Calculated properties

With r2SCAN+rVV10 with HSE06 band edges, we obtain for Pm-3m CsCl(100) on I41/amd BaCu2O2(001) a VBM of the film relative to the substrate of -2.71 eV and a CBM of the film relative to the substrate of 1.30 eV.
Calculations on the CuScS₂(112̄0) (P3m1)/TiPtSn(100) (F4̄3m) interface with r2SCAN+rVV10 with HSE06 band edges yield a VBM of the film relative to the substrate of -0.696 eV and a CBM of the film relative to the substrate of -0.0532 eV.
Calculations on the Rb₂Se₃(010) (Cmc2₁)/Si(100) (Fd3̄m) interface, lattice match 2 with r2SCAN+rVV10 with HSE06 band edges yield a VBM of the film relative to the substrate of -1.12 eV and a CBM of the film relative to the substrate of -0.697 eV.
With r2SCAN+rVV10 with HSE06 band edges, we obtain for the CdP₂(100) (Pna2₁)/Si(110) (Fd3̄m) interface, lattice match 2 a VBM of the film relative to the substrate of -0.524 eV and a CBM of the film relative to the substrate of 0.478 eV.
Calculations on the MgS(100) (Fm3̄m)/Si(100) (Fd3̄m) interface, lattice match 3 with r2SCAN+rVV10 with HSE06 band edges yield a VBM of the film relative to the substrate of -2.39 eV and a CBM of the film relative to the substrate of 0.325 eV.
With r2SCAN+rVV10 with HSE06 band edges, we obtain for P-4m2 InGaSb2(100) [zincblende (110)] on Pnma La2TiO5(001) a VBM of the film relative to the substrate of 3.01 eV and a CBM of the film relative to the substrate of -1.97 eV.
With r2SCAN+rVV10 with HSE06 band edges, we obtain for Pnnm RuSb2(010) on P63/mmc ScAl3C3(0001) a VBM of the film relative to the substrate of -0.286 eV and a CBM of the film relative to the substrate of -0.495 eV.
Calculations on the RbNdSe₂(101̄4) (R3̄m)/BaAgSb(101̄2) (P6₃/mmc) interface, lattice match 3 with r2SCAN+rVV10 with HSE06 band edges (remark: 4f levels left out) yield a VBM of the film relative to the substrate of -2.49 eV and a CBM of the film relative to the substrate of -0.340 eV.